First-principles data

We ran HSE06 on r2SCAN geometries on a Ga atom (bonded to 4 O; 3.72 Å from the defect) at an O vacancy holding one H (charge +1; as H on metal; the missing O was bonded to 3 In and 1 Ga; nearest metals Ga at 1.8 Å, In at 2.2 Å, In at 2.3 Å, In at 2.8 Å and Ga at 3.4 Å) in a-In-Ga-O (cation ratio In:Ga = 3:1) (remark: such values missed their lab check; a learned potential made the glass; the sign means little, as η is near 1) and found that its C_Q(⁷¹Ga) is 20.2 MHz.
When a Ga atom (neighbours O at 1.80, 1.86 and 1.91 Å; H at 1.66 Å; nearest metal Ga at 2.95 Å; 1.6 Å from the defect) at an O vacancy holding one H (charge +1; as H on metal; the missing O was bonded to 3 Ga; nearest metals Ga at 1.6 Å, Ga at 1.9 Å, Ga at 3.0 Å, Ga at 3.2 Å and Ga at 3.6 Å) in a-Ga-Zn-O (cation ratio Ga:Zn = 5:1) is calculated with LAK on r2SCAN geometries (remark: such values missed their lab check; a learned potential made the glass; includes a lasting rearrangement of the glass), the C_Q(⁷¹Ga) is -26.6 MHz and the asymmetry parameter η of the electric field gradient tensor is 0.51.